At the HSE06 + spin-orbit coupling level, silicon contacted by amorphous Ti0.33Si0.67 (sample 4) with B in place of Si at site 4 of plane 5 (4 neighboring Si atoms) shows a segregation energy ΔE_seg vs. bulk of -0.18 eV and an n-SBH change of 1.29 eV. At the r²SCAN (VASP, unrelaxed) level, Sb for Si in the film (site 1, with 4 Ti and 3 Ge as neighbours) at a contact of amorphous Ti0.62(Si,Ge)0.38 on Si0.5Ge0.5, sample 3 shows a segregation energy ΔE_seg vs. bulk of -0.81 eV and an n-SBH change of -0.083 eV. At the HSE06 (VASP, unrelaxed) level, P_Si at the a-Ti0.50Si0.50/Si interface (wide sample 6, layer 1, site 5, nearest neighbors: 1 Ti, 4 Si) shows a segregation energy ΔE_seg vs. bulk of -0.48 eV and an n-SBH change of -0.118 eV. At the r²SCAN (our DFT code, on VASP's structure) level, S in a void of the film (site 1, with 1 Ti, 3 Ge and 2 Si as neighbours) at a contact of amorphous Ti0.50(Si,Ge)0.50 on Si0.5Ge0.5, sample 3 shows a segregation energy ΔE_seg vs. bulk of -2.18 eV and an n-SBH change of 0.064 eV. At the r²SCAN (our DFT code, unrelaxed) level, wide model 3 of the a-Ti0.50Si0.50/Si interface with Al_Si in plane 4 (site 3, 4 Si in the first shell) shows a segregation energy ΔE_seg vs. bulk of -0.82 eV and an n-SBH change of 0.276 eV. According to r²SCAN (VASP, relaxed, cutoff ev: 500, datasets: semicore, spin orbit: False), Sb for Si in plane 2 (site 4, with 1 Co and 4 Si as neighbours) at a contact of amorphous Co0.50Si0.50 on Si, sample 2 has a segregation energy ΔE_seg vs. bulk of -0.88 eV, an n-SBH change of -0.280 eV and a dopant-induced volume change of 10.0 Å³. At the HSE06 (our DFT code, unrelaxed, k points: 2) level, an amorphous Ti0.50(Si,Ge)0.50 contact to Si0.5Ge0.5 (sample 11) with one Ge atom in the film (site 3, coordinated to 1 Ti and 3 Ge) replaced by As shows a segregation energy ΔE_seg vs. bulk of -1.16 eV and an n-SBH change of -0.105 eV. According to r²SCAN (VASP, unrelaxed, k points: 2), the As-on-Si substitution with 6 Ti and 2 Si neighbours in the film of the a-Ti0.50Si0.50-on-Si contact (site 13, sample 6) has a segregation energy ΔE_seg vs. bulk of -0.69 eV and an n-SBH change of 0.001 eV. According to r²SCAN (VASP, unrelaxed, k points: 2, spin: False), Si-site C at the junction of amorphous Co0.50Si0.50 with Si (sample no. 4, layer 1, site no. 3, local environment: 3 Co, 2 Si) has a segregation energy ΔE_seg vs. bulk of 0.49 eV and an n-SBH change of -0.06 eV. At the r²SCAN (VASP, unrelaxed, k points: 4) level, P substituting for Si on the film side of the a-Ti0.50(Si,Ge)0.50/Si0.5Ge0.5 contact (site 2, coordinated to 1 Ti, 2 Ge and 2 Si, sample 15) shows a segregation energy ΔE_seg vs. bulk of -0.59 eV and an n-SBH change of -0.205 eV. According to r²SCAN (VASP, unrelaxed), silicon contacted by amorphous Ti0.50Si0.50 (sample 17) with Sb in place of Si at site 1 of plane 3 (4 neighboring Si atoms) has a segregation energy ΔE_seg vs. bulk of -0.18 eV and an n-SBH change of -0.525 eV. According to HSE06 (VASP, unrelaxed, k points: 2), silicon contacted by amorphous Ti0.33Si0.67 (sample 4) with Ga in place of Si at site 2 of plane 2 (4 neighboring Si atoms) has a segregation energy ΔE_seg vs. bulk of -0.62 eV and an n-SBH change of 0.634 eV.